| formula | system | functional | remark | quadrupole coupling C_Q of ⁷¹Ga [MHz] |
|---|---|---|---|---|
| amorphous InGaZnO4 with a low mass density of 4.75 g cm⁻³ | Ga atom (bonded to 4 O at 1.82 to 1.98 Å), pristine, quenched model 2 | LAK on r2SCAN geometries | such values missed their lab check; a learned potential made the glass | 26.9 |